First-principles data

## Pb3 Se4 Sn1 in I4/mmm, #139, neutral Li at an interstitial site (Liᵢ), 32-site supercell, all Δμ = 0 relative to the elemental phases
SCAN+rVV10 results
remark: doubtful: it includes the strain energy of another functional's geometry
formation energy E_f: -0.73 eV

## Sb3 Sc1 Se4 Te2 in Cm, #8, sheet, 1-layer
HSE06 results
calculated direct gap Eg,dir: 1.593 eV

## S4 Se2 Sn1 W2 in Cm, #8, sheet, 1-layer
r²SCAN+D3(BJ) results
calculated band gap: 0.62 eV

## Ca1 Ge1 Ir2 Ti1 in I4̄m2, #119, (100) surface, 6.0 Å thick layer
HSE06 results
calculated band gap: 0.00 eV

## Fe5Ir in P4/mmm, (110) surface, 7.9 Å film
HSE06 results
work function Φ: 4.86 eV

## Cu2GeS3 in Fdd2, Se substituting for S (site 1 of 3), 1 in 12
r2SCAN results
ΔE_sub: 0.36 eV

## B6 Cr1 V2 in P6/mmm, #191
PBEsol results
second-order elastic constant C13: 147.3 GPa
second-order elastic constant C33: 362.2 GPa
second-order elastic constant C44: 217.6 GPa
largest atomic spin magnetic moment: 0.924 Bohr magnetons
polycrystalline Poisson's ratio ν (Hill average): 0.183
polycrystalline longitudinal sound velocity: 10.41 km s⁻¹

## Ba2La2CoTe2O12 in R-3
r²SCAN+rVV10 results
calculated width of the largest electronic gap close to EF: 1.631 eV
calculated HOMO-LUMO gap: 1.631 eV